DFT results

Task: estimate the transition-state theory on HSE06-D3(BJ)//r2SCAN+rVV10 result for bis(ethylcyclopentadienyl)ruthenium adsorbed on monoclinic HfO₂(1̄11) hydroxylated to 2.3 OH/nm² at terminal sites and 2.3 OH/nm² at bridging sites (1.31 nm² periodic slab model) (remark: not checked against measurements).
Answer: Arrhenius activation energy of molecular desorption (250 °C) 1.18 eV, log10 of the rate constant of molecular desorption in s⁻¹ (150 °C) 3.7, log10 of the rate constant of molecular desorption in s⁻¹ (250 °C) 6.4, log10 of the rate constant of molecular desorption in s⁻¹ (350 °C) 8.2 and log10 of the rate constant of molecular desorption in s⁻¹ (450 °C) 9.5

Q: What does transition-state theory on HSE06-D3(BJ)//r2SCAN+rVV10 give for (cyclopentadienyl)tris(dimethylamido)zirconium adsorbed on a full inhibitor layer of (dimethylamino)trimethylsilane (bound by SiMe3(NMe2) + H* → SiC3H9* + C2H7N; 2.8 per nm²), less one molecule per cell, on amorphous SiO2 with 4.1 OH per nm² (1.45 nm² cell) (remark: not checked against measurements; one patch of a glass that a learned potential made; the slab has a lower form; with estimated vibrations)?
A: The Arrhenius activation energy of molecular desorption (250 °C) is 0.74 eV, the log10 of the rate constant of molecular desorption in s⁻¹ (150 °C) is 10.2, the log10 of the rate constant of molecular desorption in s⁻¹ (250 °C) is 11.9 and the log10 of the rate constant of molecular desorption in s⁻¹ (350 °C) is 13.0.